{"compound": "cubic Ca4SO3", "space_group": "#221", "method": "DFT (LDA)", "directional harmonic mean hole mass ⟨1/mh*⟩⁻¹ [m₀]": 0.658}